Calculated properties

SiN adsorbed on the Ru (10-15) facet was studied in r2SCAN+rVV10//rev-vdW-DF2 (remark: the same calculation in rev-vdW-DF2 missed its lab check), where its formation energy taking NH3(g), SiH4(g) and H2(g) as reference states equals -2.00 eV.

interstitial F in amorphous InGaZnO4 of low density (5.24 g/cm³) (at a site where it rests at charge -1 as a fluoride ion, with F bonded to Zn at 2.04 Å, In at 2.20 Å, Fermi level at the conduction band minimum, against ½F2) was studied in HSE06 (relaxed in HSE06) (remark: a learned potential made the glass; not checked against measurements; one site in one model), where its charged-state formation energy (q = -1) equals -3.23 eV.

Ir(PF3)3 adsorbed on the Ir (111) facet was studied in optB88-vdW//rev-vdW-DF2 (remark: the same calculation in rev-vdW-DF2 missed its lab check; some starts fell apart, so it may be short-lived), where its E_form using solid Ir and HF, PH3 and H2 gases as references equals -8.52 eV.

Within HISS, interstitial O2 in an amorphous In–Ga–Zn oxide with atomic ratio In:Ga:Zn = 1:3:2 (EF = E_CBM, with respect to O2(g), site bordering a void, geometry at charge 0: spin-triplet O2, both O atoms without metal bonds) (remark: a learned potential made the glass; not checked against measurements, and a related check on crystals missed; without dispersion; one site in one model) is found to have a charged-state formation energy (q = 0) of 0.81 eV, a charged-state formation energy (q = -1) of -0.21 eV and a charged-state formation energy (q = -2) of -1.40 eV.

CHC(O)CHC(C)O adsorbed on Mo(111) was studied in RPBE//rev-vdW-DF2 (remark: the same calculation in rev-vdW-DF2 missed its lab check), where its formation energy taking CH4(g), H2O(g) and H2(g) as reference states equals 6.11 eV.

Within optB88-vdW//rev-vdW-DF2, the CH3CH2CH2C adsorbate on (021)-oriented C49 TiSi2 terminated by its Si plane (lattice constants a < c < b) (remark: the same calculation in rev-vdW-DF2 missed its lab check) is found to have a formation energy relative to CH4(g) and H2(g) of 2.48 eV.

Within rev-vdW-DF2, Cp adsorbed on Al-terminated Al3Ti(110) (remark: this method missed its lab check) is found to have a formation energy relative to CH4(g) and H2(g) of 5.18 eV.

interstitial hydrogen near the interface between amorphous Al2O3 and the underlying amorphous In3GaZn2O8 (0.2 Å from interface 2 in a-Al2O3, bonded to 1 O for q = +1 and to 1 Ga for q = -1, EF at the VBM of a-In3GaZn2O8, relative to H2 molecules) was studied in DFT-r2SCAN (remark: one site in one model; its depth differs with its charge; not checked against measurements), where its ΔHf (q = +1) equals -2.20 eV.

Within r2SCAN+rVV10//rev-vdW-DF2, TaN adsorbed on N-terminated ε-TaN(10-11) (remark: the same calculation in rev-vdW-DF2 missed its lab check) is found to have an E_f [reference phases: Ta(s), NH3(g), H2(g)] of -0.32 eV.

substitutional N on the O site in amorphous In-Ga-O (In:Ga = 2:1) (O site originally coordinated by Ga (1.85 Å) and two In (2.07, 2.11 Å), EF at the CBM, referenced to ½N2 and ½O2) was studied in DFT-r2SCAN (remark: a learned potential made the glass; not checked against measurements, and a related check on crystals missed; a single hole may be bound too weakly; one site in one model; may include the glass's own relaxation), where its charged-state formation energy (q = 0) equals 4.72 eV.

one F atom replacing one O atom in amorphous In-Ga-Zn oxide (In:Ga:Zn atomic ratio 2:1:2) (O position with first-shell Ga at 1.82, 1.85 Å and Zn at 1.98 Å in the undefected host, EF at the CB minimum, (1/2)F2 and (1/2)O2 as energy references) was studied in HISS (remark: a learned potential made the glass; not checked against measurements; one site in one model; includes a lasting rearrangement of the glass), where its charged-state formation energy (q = -1) equals 0.61 eV.

Within optB88-vdW//rev-vdW-DF2, cyclo[C(CH2CH3)(SiH)CHCHCHCH] adsorbed on Ni/Si-terminated NiSi(010) (axes b < a < c) (remark: the same calculation in rev-vdW-DF2 missed its lab check) is found to have a formation energy taking CH4(g), SiH4(g) and H2(g) as reference states of 4.85 eV.

CH3N(CH3)CHC(CH3)(O)O adsorbed on the Cu (111) facet was studied in r2SCAN+rVV10//rev-vdW-DF2 (remark: the same calculation in rev-vdW-DF2 missed its lab check), where its formation energy ΔEf with respect to gaseous CH4, NH3, H2O and H2 equals 6.01 eV.

SiH3 adsorbed on Si-terminated IrSi(011) (axes b < a < c) precovered with 3.2 (Cp) per nm² (1.57 nm² of surface per periodic cell) was studied in RPBE//rev-vdW-DF2 (remark: the same calculation in rev-vdW-DF2 missed its lab check on clean surfaces), where its formation energy relative to SiH4(g) and H2(g) equals -0.73 eV.

Within r2SCAN+rVV10//rev-vdW-DF2, Si-terminated PtSi(011) slab (axes b < a < c) carrying adsorbed SiH3SiHSiH3 (remark: the same calculation in rev-vdW-DF2 missed its lab check) is found to have a formation energy relative to SiH4(g) and H2(g) of -1.28 eV.

Within r2SCAN+rVV10//rev-vdW-DF2, Sc(CH3)I2 on Al/Sc-terminated Al3Sc(111) (remark: the same calculation in rev-vdW-DF2 missed its lab check) is found to have an E_form using solid Sc and CH4, HI and H2 gases as references of -5.27 eV.